Task: estimate the HSEsol result for a CdHgZnTe3(11-20) slab (P3m1) (d_slab = 6.7 Å).
Answer: calculated smallest valence-to-conduction band gap at the same k-point 1.997 eV

Experiment gives bulk InSe (hexagonal layered) a smallest direct gap of 1.4 eV.
Q: What does PBE+D3(BJ) give for a sheet of monoclinic InSe (3-layer)?
A: The calculated smallest valence-to-conduction band gap at the same k-point is 1.471 eV.

Q: What does HSE06@PBE give for a SnCO4(100) slab (I-4) (d_slab = 4.8 Å)?
A: The calculated smallest valence-to-conduction band gap at the same k-point is 3.864 eV.

Task: estimate the WC result for a PbSnTe2(11-20) slab (R-3m) (d_slab = 9.0 Å).
Answer: calculated smallest valence-to-conduction band gap at the same k-point 0.736 eV